Simulation summary

Ru2Al3 (I4/mmm), point defect Cr_{Al}, the lowest of the inequivalent sites, rich limits set by the pure elements or spontaneous vacancies, ignoring other compounds by optB86b-vdW on r2SCAN geometries (remark: not checked against measurements) → solution energy of Cr under Ru-rich conditions, relative to bulk Cr 0.52 eV, solution energy of Cr under Al-rich conditions, relative to bulk Cr 1.64 eV
hydroxylated α-Al2O3(0001), with 15.3 bridging OH per nm², then modified (added HF: 0.7 per nm²), recoil ejection of F from the surface, kick along the outward normal to the F atom, which has 2 F-Al bonds to the surface and lies 3.22 Å below the highest atom, 1.37 nm² cell at 0 K, one trajectory after a recoil of 9.583 eV by r2SCAN molecular dynamics → F restoring force (t = 5.55 fs) 2.67 eV/Å, F restoring force (t = 11.52 fs) 2.40 eV/Å, F restoring force (t = 16.9 fs) 1.89 eV/Å, F restoring force (t = 23.86 fs) 1.49 eV/Å, F restoring force (t = 30.07 fs) 1.21 eV/Å, F restoring force (t = 37.98 fs) 0.82 eV/Å
h-boron nitride (P6_3/mmc), C_{B}-Vac_{B} associate, at the measured lattice, charge 0, spin 1, about Cs symmetry, nucleus: B with 3 N at 1.39 to 1.47 Å, 3.95 Å from the atom with the most spin by PBEsol on HSE06 geometries (remark: not fully relaxed) → isotropic component of the boron-11 hyperfine interaction -4.13 MHz, ¹¹B anisotropic hyperfine constant b (A∥ = a + 2b) 3.03 MHz, ¹¹B quadrupolar coupling constant CQ 3.08 MHz, spin-up minus spin-down electron count in the atom's Voronoi cell 0.004 electrons
H substituting for one Si atom in the outermost atomic layer of Si-terminated TaSi2(10-12), H sits at the side of the vacancy, whose formation is included by RPBE on rescaled rev-vdW-DF2 geometries (remark: the same calculation in rev-vdW-DF2 missed its lab check on pure metals) → defect formation energy of substitutional H at Si site, referenced to gaseous ½ H2 and elemental solid Si 0.76 eV, seg. energy (ref. like site at depth 4.2 Å, negative favors this site) -1.67 eV
α-cristobalite SiO2(101) with a single-silanol density of 4.9 nm⁻², band of the O-H stretch of hydrogen-bonded OH bonded to Hf and Si (one mode per cell) at the reacting site after the step O-HfCl3* + H2 → O-HfHCl2* + HCl (earlier: HfCl4 binds at O-H and loses Cl as HCl), 1.6 nm² cell by r2SCAN+rVV10 (remark: not checked against measurements; the product may have lower forms) → IR band intensity per simulation cell (electric field along the surface normal) 0.6 km/mol
second intermediate in the OH⁻-mediated aqueous cleavage of the Si-Si bond of the silicon model cluster Si(SiH3)(OH)2-SiH3, no further explicit waters, etchant at 1 mol/L, associative path; at this point: with the bond broken and a new group on the center by B3LYP-D4/C-PCM → Si–Si(leaving group) distance 4.224 Å
clean β-Si3N4(0001) surface, etch step F2(g) → 2 F (each on 1 Si) (F2 breaking its F-F bond), 1.50 nm² cell by HSE06-D3(BJ)//r2SCAN+rVV10 (remark: the surface is metastable, as it has a lower form) → calculated electronic gap of the starting thin slab model, counting surface states 3.77 eV, E_HOMO (slab, before reaction, vs. vacuum) -6.76 eV, lowest unoccupied level of the slab relative to the vacuum level before reaction -2.99 eV, calculated HOMO–LUMO gap of the thin slab with the reaction products adsorbed, including surface states 1.21 eV
a-In–Ga–Zn–O with cation ratio In:Ga:Zn = 1:4:1, Zn atom (bonded to 5 O; 2.56 Å from the defect) at an O vacancy holding two H (charge +2; as one H on metal and a hydroxyl; the missing O was bonded to 3 Ga and 1 Zn; nearest metals Ga at 1.8 Å, Ga at 2.0 Å, Ga at 2.4 Å, Zn at 2.7 Å and Ga at 3.5 Å) by HSE06 on r2SCAN geometries (remark: such values missed their lab check; a learned potential made the glass; the sign means little, as η is near 1) → zinc-67 quadrupolar coupling C_Q -20.5 MHz
a-SnO2 with interstitial H by DD-PBE0 (remark: a learned potential made the glass; not checked against measurements; some of its traps are shallow in r2SCAN, and may ionise in a larger cell) → transition energy E(+1/-1), standard deviation over sites 0.25 eV, SD of the (+1/-1) CTL over sites, with any downhill hop taken in both charge states 0.28 eV
a-In–Ga–Zn–O with cation ratio In:Ga:Zn = 3:1:2, O atom (bonded to 1 In, 2 Ga and 1 Zn; 2.49 Å from the defect) at an O vacancy with one H 2.3 Å away (charge -1; as H on metal; the missing O was bonded to 3 In and 1 Ga; the metals nearest to the vacant site are Ga at 1.8 Å, In at 2.1 Å, In at 2.3 Å, In at 2.7 Å and Zn at 3.0 Å) by r²SCAN (remark: such values missed their lab check; a learned potential made the glass; the structure isn't a minimum in HSE06; it may ionize in a larger cell; metals trap two of the electrons, and in HSE06 such forms are almost never as stable as charge +1) → NQCC C_Q for ¹⁷O -3.76 MHz, electric field gradient asymmetry parameter 0.78
fluorinated ZnO(10-10) surface of wurtzite, 11.9 F per nm², surface F atom (bonded to Zn, and to Mo of the adsorbate; 0.1 Å below the adsorbate-free surface's top heavy atom) beside intact adsorbed MoO2Cl2, coverage 0.75 per nm² by r2SCAN ΔSCF on r2SCAN+rVV10 geometries (remark: its lab check passed, but had no case like this; the surface is metastable, as it has a lower form; partly dissociated, with a bond stretched by over 18%; at best metastable, as a reacted form is lower; a bond of the surface opens) → EB(F 1s) (adsorbate-free surface E_vac = 0, calibrated to one experimental line) 691.43 eV
a-In–Ga–Zn–O with cation ratio In:Ga:Zn = 1:1:4, O atom (neighbours Zn at 1.88 Å (which has 4 O), In at 2.06 Å (3 O), In at 2.14 Å (5 O); 2.91 Å from the defect) at an O vacancy with one H 3.6 Å away (charge 0; as H on metal; the missing O was bonded to 2 In and 2 Zn; the metals nearest to the vacant site are In at 1.9 Å, In at 2.2 Å, Zn at 2.3 Å, Zn at 2.5 Å and In at 3.5 Å) by HSE06 on r2SCAN geometries (remark: not checked against measurements; a learned potential made the glass; it may ionize in a larger cell; this form is never the stable one in HSE06) → A_iso(¹⁷O) -63.2 MHz, ¹⁷O hyperfine coupling Axx (smallest-magnitude principal value) -50.7 MHz, ¹⁷O hyperfine principal value (intermediate in magnitude) -51.1 MHz, ¹⁷O hyperfine principal value (largest in magnitude) -87.7 MHz